Crystal & Symmetry & Case & Functional & Remark & Result & expt. \\
\hline
BeCu2PbS4 & I-42m & - & SevenNet-0 (machine-learned potential) & - & formation enthalpy -0.4 eV atom⁻¹ & - \\
AuCu2GaS4 & Fmm2 & - & r2SCAN meta-GGA & - & calculated Eg 0.0 eV & - \\
TiSiC2 & P6_3mc & same cell size and shape as HfSiC2 & GLLB-SC & - & conduction-band effective mass 0.88 m₀ & - \\
BaMgSn2O6 & R3 & - & HSE06 hybrid DFT & - & formation enthalpy -2.1 eV atom⁻¹ & - \\
Ba3HfTiMnO9 & P3m1 & - & DFT-LDA & - & calculated Eg 1.1 eV & - \\
BaPtN & P4_2/mmc & - & r2SCAN-L & - & V/N 21 Å3/atom & - \\
CrPt5 & Pm & - & HSE03 & - & density of electronic states g(E) within roughly 0.4 eV on either side of the Fermi level 0.654 states/eV per atom; largest local spin magnetic moment μ_spin 3.468 Bohr magnetons & - \\
In2GeS5 & P1 & - & r2SCANh & - & calculated minimum direct band gap 2.729 eV & - \\
Fe2Mn & P-3m1 & - & MACE-MPA-0 (machine-learned potential) & - & B0 114 GPa & - \\
C4H12Br4FeP & F-43m & +2% biaxial strain parallel to (001), zero out-of-plane strain & TASK & - & largest local spin magnetic moment μ_spin 3.996 Bohr magnetons & - \\
CO2 & Fm-3m & under 6 GPa & r2SCAN meta-GGA & doubtful: it includes the strain energy of another functional's geometry & relative enthalpy ΔH vs. the Cmce polymorph 3683 meV per atom & - \\
C8H6S2 & P2_1/c & - & TPSSh & - & calculated minimum direct band gap 3.323 eV & - \\
CsCaBiBr6 & P-31c & - & PET-MAD-S 1.6 (machine-learned potential) & - & formation enthalpy -1.8 eV atom⁻¹ & - \\
ordered Mg0.25Hg0.75S & R3m & - & r2SCAN+D3(BJ) & - & calculated Eg 0.4 eV & - \\
β-GaS & P63/mmc & - & optB88-vdW & - & calculated Eg 1.7 eV & band gap 2.5 eV \\
Bi2O3 & P-421c & +0.5% uniaxial strain along [110] & r2SCAN meta-GGA & - & calculated minimum direct band gap 2.024 eV & unstrained Bi2O3 (β, tetragonal, P-421c): band gap 2.58 eV \\